{"compound": "O vacancy complexed with NH near the amorphous HfO2/monolayer WSe2 interface", "system": "in the amorphous HfO2, 2.0 Å away from interface 1", "method": "r2SCAN+rVV10", "remark": "one site in one model; shallow levels aren't counted", "stable charge across the gap of monolayer WSe2 [e]": 0.00}